First-principles data

When the complex formed by a magnesium atom occupying a silicon lattice site and silicon on the carbon site in 4H-SiC (on the quasi-cubic site of C and the quasi-cubic site of Si, net spin 0 μB at charge 0 and 1 μB at charge -1) is calculated with DFT-HSE06 (remark: such energies were too low in their lab check), the vertical optical emission energy, conduction band to defect, charge 0 before capture is 1.29 eV, the vertical optical ionization energy, electron to the conduction band, initial charge state -1 is 2.01 eV, the vertical photoluminescence energy for hole capture at charge -1 is 1.13 eV and the Franck-Condon photoionization energy for hole release from charge 0 is 1.85 eV.
When the complex formed by a carbon atom occupying an oxygen lattice site and a tin atom occupying a hafnium lattice site in monoclinic HfO2 (4-coordinate O site, mean O–Hf bond length 2.20 Å, spin-only moments 1 μB (charge -1) and 0 μB (charge -2)) is calculated with DD-r2SCAN (remark: one charge is never the lowest (negative U); the host also self-traps holes; such values missed their lab check), the vertical photoluminescence energy for hole capture at charge -2 is 2.56 eV and the Franck-Condon photoionization energy for hole release from charge -1 is 4.59 eV.
We ran DD-r2SCAN on a vanadium atom occupying a zirconium lattice site in monoclinic ZrO2 (P2_1/c, no. 14) (spin state with total moment 0 μB for defect charge +1 and 1 μB for defect charge 0) (remark: the host also self-traps holes; such values missed their lab check) and found that its vertical photoluminescence energy for hole capture at charge 0 is 0.94 eV and its Franck-Condon photoionization energy for hole release from charge +1 is 3.31 eV.
We ran HISS on a vacancy of O next to a vacancy of Zr in HfZrO4 (Pc) (on the O site with 2 Hf + 1 Zr neighbours at a mean 2.11 Å, net spin 1 μB at charge +1 and 0 μB at charge 0, in a metastable form at charge 0) (remark: such values missed their lab check) and found that its vertical optical emission energy, conduction band to defect, charge +1 before capture is 2.69 eV and its vertical optical ionization energy, electron to the conduction band, initial charge state 0 is 6.08 eV.